Relaxed structures from a DFT study of RhCl(CO) adsorbed on Rh(211) precovered with 5.6 CO per nm²

They can include metastable forms and reference structures, such as a clean host or a free molecule. Learned potentials proposed many of the starting structures, and made any amorphous part.

A slab (C7ClO7Rh73), relaxed in rev-vdW-DF2 with the first 36 atoms held:
88
Lattice="10.4379 0 0 -2.0876 10.227 0 0 0 25" pbc="T T F"
Rh 9.394 0.852 6
Rh 7.307 2.557 6
Rh 5.219 4.261 6
Rh 3.131 5.966 6
Rh 1.044 7.67 6
Rh -1.044 9.375 6
Rh 3.479 0 6.778
Rh 1.392 1.704 6.778
Rh -0.696 3.409 6.778
Rh 7.654 5.114 6.778
Rh 5.567 6.818 6.778
Rh 3.479 8.523 6.778
Rh 5.915 0.852 7.556
Rh 3.827 2.557 7.556
Rh 1.74 4.261 7.556
Rh -0.348 5.966 7.556
Rh 8.002 7.67 7.556
Rh 5.915 9.375 7.556
Rh 0 0 8.334
Rh 8.35 1.704 8.334
Rh 6.263 3.409 8.334
Rh 4.175 5.114 8.334
Rh 2.088 6.818 8.334
Rh 0 8.523 8.334
Rh 2.436 0.852 9.112
Rh 0.348 2.557 9.112
Rh 8.698 4.261 9.112
Rh 6.611 5.966 9.112
Rh 4.523 7.67 9.112
Rh 2.436 9.375 9.112
Rh 6.959 0 9.89
Rh 4.871 1.704 9.89
Rh 2.783 3.409 9.89
Rh 0.696 5.114 9.89
Rh -1.392 6.818 9.89
Rh 6.959 8.523 9.89
Rh 5.216 4.252 10.647
Rh 3.123 5.957 10.638
Rh 1.034 7.658 10.645
Rh -1.052 9.357 10.635
Rh 9.384 0.834 10.652
Rh 7.301 2.544 10.654
Rh 1.382 1.702 11.405
Rh 9.737 3.39 11.438
Rh 7.651 5.093 11.424
Rh 5.56 6.799 11.408
Rh 3.471 8.508 11.419
Rh 1.374 10.215 11.412
Rh 5.909 0.864 12.195
Rh 3.836 2.565 12.208
Rh 1.733 4.253 12.192
Rh -0.354 5.974 12.211
Rh 8.006 7.655 12.194
Rh 5.912 9.376 12.193
Rh 10.435 0.004 12.952
Rh 8.361 1.675 12.979
Rh 4.156 5.128 12.98
Rh 2.08 6.83 12.991
Rh 0.016 8.52 13.029
Rh 6.24 3.377 13.1
Rh 2.44 0.82 13.694
Rh 6.585 5.957 13.748
Rh 4.502 7.625 13.741
Rh 2.402 9.348 13.697
Rh 0.329 2.528 13.781
Rh 8.705 4.238 13.773
Rh 2.804 3.44 14.536
Rh 0.739 5.121 14.533
Rh 6.927 8.481 14.543
Rh 4.805 10.205 14.512
Rh 4.835 1.636 14.594
Rh -1.373 6.857 14.615
C 6.928 4.229 14.857
Rh -1.19 9.511 15.225
C 5.201 8.506 15.65
C 2.307 4.955 15.814
Cl 0.25 1.447 15.915
O 6.746 4.065 16.018
C -0.521 5.651 16.017
C 6.185 1.027 16.055
C 3.702 2.448 16.064
C 8.182 7.953 16.169
O 4.837 8.097 16.695
O 2.719 5.469 16.775
O -0.697 5.351 17.133
O 6.386 1.203 17.188
O 3.551 2.344 17.216
O 8.022 7.811 17.328
